DFT results

[DFT (PBEsol)] Zr2Zn3 (No. 43): ΘD (elastic) = 354.2 K
[r2SCAN meta-GGA] Sn3Ge5Si4 (Cm), C substituting for Ge (site 5 of 5), 1 in 15 (remark: doubtful): ΔE_sub = 2.0 eV
[HSE06 hybrid DFT] La2PtSe (No. 166), S_Se, 1 of 7 replaced: ΔE_sub = -0.1 eV
[BEEF-vdW] Mg3MnO4 (No. 139) (remark: not the ground state; doubtful: it includes the strain energy of another functional's geometry): enthalpy of formation = -2.4 eV/atom
[PET-MAD-S 1.6 (machine-learned potential)] Lu2MoO6 (I-42m), (101) surface, 7.7 Å film: surface formation energy = 0.7 J/m²
[r2SCAN meta-GGA] TbAgTe2(100) surface (No. 113), d_slab = 3.5 Å (remark: not the ground state): computed bandgap = 0.2 eV
[r2SCAN meta-GGA] perovskite YTiO3, Ge_O (4-fold site), 1 of 24 replaced: total spin magnetic moment of the cell = 6 Bohr magnetons, largest on-site spin moment = 0.636 Bohr magnetons
[r²SCAN+D3(BJ)] Sb2S2Te (No. 160), isolated sheet, 2L (remark: doubtful): ionisation energy = 4.4 eV
[r2SCAN meta-GGA] SrSnS2(110) surface (No. 31), d_slab = 11.7 Å: computed minimum direct band gap = 1.000 eV
[DFT (PBEsol)] HgZn4Te5(100) surface (No. 119), d_slab = 8.7 Å: ionisation energy = 5.0 eV
[WC] Y2TeS(11-20) surface (No. 160), d_slab = 5.9 Å: computed bandgap = 0.0 eV
[DFT-LDA] Sr2As (No. 139), V_Sr[0] (9-fold site), 30-atom host supercell: largest on-site spin moment = 0.006 Bohr magnetons
[DFT-LDA] MnS2 (R-3m): total magnetic moment per atom = 0.9 μ_B/atom
[r2SCAN meta-GGA] W3MoSe3Te5 (No. 156), Nb_W (next to 6 Se), 1 of 9 replaced (remark: doubtful): total spin magnetic moment of the cell = 0.132 Bohr magnetons, largest on-site spin moment = 0.035 Bohr magnetons
[DFT-LDA] VSnS4(110) surface (No. 74), d_slab = 9.8 Å (remark: doubtful): spin polarization near the Fermi level = 57.96 %
[r2SCAN meta-GGA] Mn3Co (No. 123), Rh_Co, 1 of 8 replaced (remark: doubtful: the cell may not be fully relaxed): ΔE_sub = -0.2 eV